Simulation summary

At the PBEsol level, TlLiCu₂Br₄ in I222, No. 23 shows a compression modulus of 15 GPa. According to PBEsol, AgTlSe₂ in R3̄m, No. 166 has a compression modulus of 67 GPa.